According to HSE06 ΔSCF on r2SCAN geometries, a Lu–vacancy defect pair (Lu_Hf–V_O) in monoclinic hafnium(IV) oxide (charge +1, on the O site with 3 Hf at 2.04 to 2.14 Å, atom: Lu with 6 O at 2.13 to 2.27 Å, part of the defect) (remark: such values missed their lab check, which had only other elements) has a core-level Lu 4d binding-energy shift (relative to Lu on Hf's site at charge -1) of 0.92 eV.
According to r2SCAN molecular dynamics, the recoil ejection of H from the surface of bare p(2×2) buckled-dimer (100) surface of germanium modified by adding 1.6 HF per square nanometer (H coordinated to 1 Ge of the surface, topmost atom 0.15 Å higher, H kicked straight out along the normal, lateral cell area 1.28 nm², 0 K) (remark: this method missed its lab check on differences between elements' cohesive energies) has a threshold recoil energy of 3.20 eV and a ratio of the threshold recoil energy to the frozen-atom removal energy of 1.02.
According to r2SCAN+rVV10, the reaction O-H* + Sb(NMe2)3 → O-Sb(NMe2)2* + HNMe2 (first ligand exchange) on α-phase Al2O3(0001) surface after hydroxylation, with an areal density of bridging OH of 15.3 nm⁻² (1.37 nm² surface cell) has a zero-point correction to the activation barrier (from the adsorbed state) of -0.02 eV, a zero-point correction to the transition-state energy (relative to the separated reactants) of -0.02 eV, a zero-point correction to the adsorption energy before reaction of 0.00 eV and a zero-point correction to the reaction energy (from the separated reactants to the separated products) of -0.02 eV.
According to r2SCAN on HSE06 geometries, a W–O defect pair (W_Hf–O_i) in ordered Hf0.5Zr0.5O2 (Pc) (polar orthorhombic phase, Hf and Zr in alternate (001) planes, charge +1, spin 1/2, about C1 symmetry, nucleus: O with 1 W at 1.91 Å, 1 O at 1.97 Å, 1 Hf at 2.18 Å and 1 Zr at 2.46 Å, part of the defect, 1.97 Å from the atom with the most spin) (remark: this charge is never the stable one; in a test radical the isotropic part was over 25% off the all-electron value) has an isotropic ¹⁷O hyperfine coupling a of -83.1 MHz and an axial ¹⁷O hyperfine coupling b (A∥ = a + 2b) of -59.6 MHz.
According to r2SCAN+rVV10, the reaction O-Ni(acac)* + NH3 → O-Ni(NH2)* + Hacac (co-reactant's ligand exchange; following O-H* + Ni(acac)2 → O-Ni(acac)* + Hacac; the grafted Ni is bonded to one O and one OH of the surface) on α-cristobalite SiO2(101) with 4.9 single silanols per nm² (1.63 nm² cell) (remark: not checked against measurements) has an adsorption energy before reaction (negative if bound) of -1.09 eV and a reaction energy (from the separated reactants to the separated products, at the best site found) of 1.45 eV.
At the HSE06 on r2SCAN geometries level, an O atom (bonded to 2 In and 2 Ga at 1.90 to 2.27 Å) in amorphous InGaO_x (In/Ga = 1/5) (quenched sample no. 6, free of defects) (remark: such values missed their lab check; a learned potential made the glass) shows a quadrupole coupling C_Q of ¹⁷O of -3.94 MHz.
At the RPBE//rev-vdW-DF2 level, CH3CHOH adsorbed on the (110) face of molybdenum already covered with 2.3 cyclopentadienyl ligands per square nanometer (surface cell area 1.75 nm²) (remark: the same calculation in rev-vdW-DF2 missed its lab check on clean surfaces) shows a formation energy (against CH4(g), H2O(g) and H2(g)) of 2.69 eV.
At the r²SCAN level, P on Si's site with added H near the interface of HfO2/SiO2 on Si(001) (7.2 Å into the Si from interface 1, the upper (001) face of Si against SiO2) (remark: one site in one model; shallow levels aren't counted; the passivant doesn't stay bonded at the defect) shows a stable charge with the Fermi level at the VBM of Si of 2 e and a stable charge with the Fermi level at the CBM of Si of 0.00 e.
According to r2SCAN on HSE06 geometries, an Al–vacancy defect pair (Al_Ti–V_O) in antiferrodistortive strontium titanium trioxide (charge +2, spin 1/2, on the O site with 4 Sr and 2 Ti at a mean 2.49 Å, about C1 symmetry, nucleus: O with 2 Ti at 1.93 to 2.00 Å and 3 Sr at 2.60 to 2.81 Å, 2.89 Å from the atom with the most spin, mean of 2 alike) (remark: some of the distortion may be the host's own) has a quadrupole coupling eQVzz/h of ¹⁷O of -1.16 MHz and a net spin on the atom (in its Voronoi cell) of 0.030 electrons.
According to r²SCAN, (111) cleavage of cubic gallium monophosphide (F-43m) (interlayer spacing 2.36 Å at the cut, Ga termination on one face and P on the other) has a largest atomic magnetic moment (at a rigid opening of 1.9 Å) of 0.12 μB, a largest atomic magnetic moment (at a rigid opening of 2.6 Å) of 0.14 μB and a largest atomic magnetic moment (at a rigid opening of 3.6 Å) of 0.15 μB.
According to rev-vdW-DF2//r2SCAN+rVV10, the reaction SiHCl* → Si* + HCl(g) (elimination from an adsorbed fragment; the group's Cl leaves with one of its own H atoms) bridging the two atoms of one dimer (Si and Si) on otherwise clean Si(001)-2×1 (2.36 nm² cell) (remark: not checked against measurements; a structure isn't fully relaxed; the path was followed in a higher electronic state; the products lie above the transition state; the saddle covers only part of the step) has an activation barrier (largest rise from a minimum to a saddle) of 0.68 eV.
At the DD-r2SCAN level, an As–Mg defect pair (As_Si–Mg_Si) in 4H-carborundum (minimum-energy configuration at every charge state) (remark: not checked against measurements) shows a transition level above valence band (0/-1) of 1.02 eV, a pressure coefficient of the transition level's height above the valence band (0/-1) of 1 meV/GPa and a pressure coefficient of the transition level's depth below the conduction band (0/-1) of 2 meV/GPa.
According to r²SCAN, an O vacancy near the interface of Al2SiO5 on GaN(0001) (3.7 Å into the amorphous Al2SiO5 from interface 2, the N face, (000-1), of GaN against Al2SiO5, at a site bonded to 1 Al + 1 Si, Fermi level at the VBM of GaN, against O2 molecules) (remark: one site in one model; includes a wider rearrangement of the stack; not converged with the cell's size; a lower structure may be missing; not checked against measurements) has a formation energy (charge +2) of 0.08 eV.
At the RPBE//r2SCAN+rVV10 level, the etch step NF3(g) → F (on 2 Zr) + NF2 (near the surface, with no covalent bond to it) (NF3 breaking its N-F bond) on bare (001) surface of monoclinic ZrO2 (1.07 nm² surface cell) (remark: not checked against measurements; the surface is metastable, as it has a lower form) shows an activation barrier (from the adsorbed state) of 0.20 eV, a transition-state energy (relative to the separated reactants) of 0.43 eV, a reverse barrier of 0.57 eV and an overall barrier (largest rise from any state to a later one) of 0.43 eV.
At the RPBE-D3//r2SCAN+rVV10 level, SiMe4 adsorbed on bare InP(110) (molecularly adsorbed at 0.68 per nm²) (remark: the same calculation in r2SCAN+rVV10 missed its lab check) shows an adsorption energy (negative if bound) of -0.41 eV.
According to PW6B95-D3(BJ)//ωB97X-D3(BJ), the gas-phase protolysis Ti(CH3)2Cp2 + CH3OH → Ti(CH3O)(CH3)Cp2 + CH4 (remark: the same calculation in ωB97M-V missed its lab check on transition metals' reaction enthalpies) has a reaction enthalpy at 298 K of -154.2 kJ/mol.
At the r2SCAN on HSE06 geometries level, F on O's site next to N on O's site in ZrSiO4 (I41/amd) (charge +1, spin 1/2, about Cs symmetry, nucleus: Zr with 6 O at 2.07 to 2.25 Å, 1 N at 2.22 Å and 1 F at 2.61 Å, 2.22 Å from the atom with the most spin) (remark: the isotropic part is numerically unsure by about 3 MHz; the isotropic part lacks core polarization; in a test radical the isotropic part was over 25% off the all-electron value) shows an isotropic ⁹¹Zr hyperfine coupling a of 15.2 MHz.
According to HSE06//r2SCAN+rVV10, the reaction H(g) → H(surface) on reconstructed clean β-Si3N4(0001) surface after adsorption of 12.0 H/nm² (1.50 nm² surface cell) (remark: not checked against measurements; a rebuilt layer, which a real surface needn't reach; its edge-sharing tetrahedra may be unusually reactive) has a mean reaction energy (from zero up to this coverage) of -3.55 eV.
According to r2SCAN+rVV10//rev-vdW-DF2, CH2CH2OH on Ru(0001) with 9.8 preadsorbed O atoms per nm² (surface cell area 1.02 nm²) (remark: the same calculation in rev-vdW-DF2 missed its lab check on clean surfaces) has a formation energy (against CH4(g), H2O(g) and H2(g)) of 1.30 eV and a change in adsorption energy from the clean surface (positive if weaker) of 0.13 eV.
At the r2SCAN+rVV10 level, initially bare NiSi(010), in the setting Pnma, whose b is the shortest axis, after adsorbing 10.6 S per nm² (1.13 nm² cell) (remark: a rebuilt layer, which a real surface needn't reach; the starting surface has a lower form) shows a number of broken back bonds in the cell of 16.
According to PBE0-D3(BJ)//ωB97X-D3(BJ), the gas-phase ion-pair formation e⁻ + WCl5(OtBu) → WCl4(OtBu)⁺ + Cl⁻ + e⁻ (remark: not checked against measurements) has a thermochemical threshold energy at 0 K of 6.55 eV.
According to harmonic transition-state theory on rev-vdW-DF2, the reaction ZrCpCl3* → ZrCl3* + (Cp)* on Si-terminated ZrSi2(021) (axes c < a < b) (remark: this method missed its lab check on barriers) has a log10 of the forward rate constant in s⁻¹ (200 °C) of -2.3, a log10 of the forward rate constant in s⁻¹ (300 °C) of 0.4, a log10 of the forward rate constant in s⁻¹ (400 °C) of 2.4, a log10 of the backward rate constant in s⁻¹ (300 °C, per site at unit coverages) of 0.2 and a log10 of the reaction probability per collision from the gas (300 °C) of -4.8.
At the r²SCAN level, an extra C atom in amorphous WN (in one cell, at the highest saddle of the easiest endless path, with nearby atoms N 1.81, W 2.02, W 2.06, W 2.08, W 2.14, W 2.28 Å away) (remark: a learned potential made the glass) shows a Bader charge of C of -1.21 e, a rough partial volume of C of 9.8 Å³ and a largest displacement of a host atom (one of W) of 0.34 Å.
At the harmonic transition-state theory on r2SCAN+rVV10//rev-vdW-DF2 level, the reaction Cu(cyclo[CCHCHCHCH])* → Cu* + cyclo[CCHCHCHCH]* on Al/Cu-terminated θ-CuAl2(101) (remark: the same calculation in rev-vdW-DF2 missed its lab check on barriers) shows a log10 of the forward rate constant in s⁻¹ (200 °C) of 5.8, a log10 of the forward rate constant in s⁻¹ (300 °C) of 7.1, a log10 of the forward rate constant in s⁻¹ (400 °C) of 7.9 and a log10 of the backward rate constant in s⁻¹ (300 °C, per site at unit coverages) of 6.4.